Task: estimate the PBEsol, at 300 K with vibrations result for CoNi4Be8 (space group R-3m).
Answer: PBEsol volume at 300 K including vibrational effects 8.57 Å3/atom